Computed values

With rev-vdW-DF2, we obtain for *NiCl2 + *H → *NiCl + *HCl on the mixed Al/Ni-terminated NiAl(110) surface (remark: this method missed its lab check) an energy barrier measured from the isolated adsorbed reactants of 1.47 eV.

Calculations on the aqueous cleavage of the Si-O bond of Si(OSi(OH)3)2(OH)-OSi(OH)3 (a cluster model of SiO2) by HF2⁻ (microsolvated by 3 extra waters, 1 mol/L etchant, associative route) with ωB97M-V/C-PCM//B3LYP-D4 (remark: this method missed its lab check; the change with temperature is unreliable) yield a log10 of the Eyring rate constant per bond (s⁻¹) at 80 °C and 1 M etchant of 4.1.

Calculations on the gas-phase dissociative electron attachment e⁻ + InCl2(OMe) → InCl2⁻ + OCH3 with B2GP-PLYP-D3(BJ)//ωB97X-D3(BJ) (remark: not checked against measurements) yield a thermodynamic threshold energy at 0 K of -0.47 eV.

With DFT (LDA), we obtain for polar orthorhombic ZrO2 (space group Pca2_1) with 3.12% of the cations replaced by Lu and 3.12% by Nb (0 GPa, Zr30LuNbO64 quasirandom supercell, single configuration) (remark: not checked against measurements) an a of 5.213 Å, a lattice parameter b of 5.016 Å and a cell parameter c of 5.031 Å.

Calculations on an O atom (bonded to 2 In, 1 Ga and 1 Zn; 3.49 Å from the defect) at an O vacancy (charge 0; the missing O was bonded to 1 Ga and 3 Zn; nearest metals Ga at 1.6 Å, Zn at 1.8 Å, Zn at 1.8 Å, Zn at 3.1 Å and Ga at 3.4 Å) in melt-quenched amorphous InGaZnO4 (quench rate 3 K/ps) with HSE06 on r2SCAN geometries (remark: such values missed their lab check; a learned potential made the glass; the sign means little, as η is near 1) yield a ¹⁷O quadrupolar coupling constant C_Q of 2.36 MHz.

Calculations on the cleavage of the Ti–O bond by aqueous F⁻ in the TiF3-OTi(OH)3 cluster model of TiO2 (microsolvated by 3 extra waters, 1 mol/L etchant, metal binds the entering ligand first) with LC-ωPBE-D3(BJ)/SMD//B3LYP-D4 (remark: this method missed its lab check; the change with temperature is unreliable; the metal has fewer neighbors than in many solids, so may react far more easily than its film; the metal may hold too few waters; ωB97M-V's barriers on metals are below measured ones; forms with a further bridge, which can be much lower, were left out) yield a log10 of the Eyring rate constant per bond (s⁻¹) at 80 °C and 1 M etchant of 6.1.

With transition-state theory on rev-vdW-DF2//r2SCAN+rVV10, we obtain for the reaction HfCl4 → HfCl3* + Cl* at a full inhibitor layer of 1,2,4-triazole (bound by triazole → C2H3N3*; 2.7 per nm²), less one molecule per cell, on bare W(110) (1.48 nm² cell, gas at 10 Pa) (remark: not checked against measurements; an unconfirmed saddle; with estimated vibrations) an Arrhenius activation energy for reaction from the adsorbed state (250 °C) of 0.19 eV, a log10 of the rate constant from the adsorbed state in s⁻¹ at 250 °C of 11.2, a decadic logarithm of the reverse reaction rate constant, k in s⁻¹, at 250 °C of 12.5 and a log₁₀ of the forward reaction rate per surface site (s⁻¹) at 250 °C, back reaction ignored of 4.1.

With r2SCAN+rVV10, we obtain for a surface N atom (bonded to 2 Al, and to S of the adsorbate; 0.4 Å above the adsorbate-free surface's top heavy atom) beside reacted SF6 (split into F3S (on N) and 3 × F (on Al)) on pristine AlN(10-10) (adsorption density 1.08 nm⁻²) (remark: other products may be lower) a shortest N–Al bond length of 2.06 Å, a d_max(N–Al) of 2.17 Å and a length of the N-S bond to the adsorbed species of 1.44 Å.

With transition-state theory on rev-vdW-DF2//r2SCAN+rVV10 (no better than guessing on published processes), we obtain for the initial uptake of dichlorobis(cyclopentadienyl)hafnium with no inhibitor on bare W(110) versus amorphous Si3N4 with 4.3 NH2 and 4.3 NH per nm² (precursor at 10 Pa) (remark: this method missed its lab check on sticking probabilities; first steps on ideal surfaces, not a film's selectivity; one patch of a glass that a learned potential made; the reference surface relaxed to a lower form; the slab has a lower form; this approach missed its lab check on selectivity; uptake on W(110) may be too high) a log10 of the W(110)/Si3N4 uptake rate ratio at 150 °C of 8.1, a log10 of the W(110)/Si3N4 uptake rate ratio at 250 °C of 7.3 and a log10 of the W(110)/Si3N4 uptake rate ratio at 350 °C of 7.0.

With transition-state theory on HSE06-D3(BJ)//r2SCAN+rVV10 with a CCSD(T) cluster correction, we obtain for the etch step (*N)Si(OH)3 + H2O(g) → *NH + Si(OH)4(g) (H2O breaking the last Si-N back bond; once the site has reacted with 2 H2O) on non-crystalline Si3N4 with surface concentrations [NH2] = 4.3 nm⁻² and [NH] = 4.3 nm⁻² (at the Si atom initially coordinated to three O at 1.62, 1.64 and 1.64 Å and one N at 1.75 Å, breaking the 1.75 Å bond, 1.16 nm² supercell) (remark: r2SCAN+rVV10 missed its lab check on barriers; its edge-sharing tetrahedra may be unusually reactive; one patch of a glass that a learned potential made; one site of one small amorphous model; the surface is metastable, as it has a lower form) a decadic logarithm of the barrier-crossing frequency per vacant site in s⁻¹ from the gas at 1 Torr and 25 °C of -20.3, a decadic logarithm of the barrier-crossing frequency per vacant site in s⁻¹ from the gas at 1 Torr and 250 °C of -10.7, a decadic logarithm of the barrier-crossing frequency per vacant site in s⁻¹ from the gas at 1 Torr and 600 °C of -5.5, a log₁₀ of the surface reaction rate constant k (s⁻¹) from the adsorbed state at 25 °C of -16.8, a log₁₀ of the surface reaction rate constant k (s⁻¹) from the adsorbed state at 250 °C of -4.5 and a log₁₀ of the surface reaction rate constant k (s⁻¹) from the adsorbed state at 600 °C of 2.1.

Calculations on SiCl2(ads) → SiCl(ads) + Cl(ads) on Rh(111) at a CO precoverage of 7.9 nm⁻² (1.01 nm² surface supercell) with r2SCAN+rVV10//rev-vdW-DF2 (remark: the same calculation in rev-vdW-DF2 missed its lab check on clean surfaces' barriers; the slab's lower magnetic state isn't used) yield an E_a from the adsorbed reactant of 0.44 eV, a reverse reaction barrier with respect to separately adsorbed products of 0.63 eV and a transition-state destabilisation relative to the clean surface, both energies referenced to the gas (positive = less stable) of 0.77 eV.

With BEEF-vdW on rescaled rev-vdW-DF2 geometries, we obtain for a single phosphorus atom substituted into the niobium lattice 2.2 Å beneath the (110) face (remark: the same calculation in rev-vdW-DF2 missed its lab check on pure metals) a substitution energy of P for Nb (P referenced to gas-phase PH3 minus 3/2 H2, Nb to solid Nb) of -0.78 eV and an energy of the impurity at this site relative to the same kind of site 4.6 Å deep (negative means more stable here) of 0.45 eV.